Crystal	Theory	Remark	Static dielectric constant	Electronic dielectric constant
am-Nb<sub>2</sub>O<sub>5</sub>	r2SCAN on r2SCAN+rVV10 cells	a learned potential made the glass	28.26	4.80
am-Ta<sub>2</sub>O<sub>5</sub>	r2SCAN on r2SCAN+rVV10 cells	a learned potential made the glass	22.33	4.35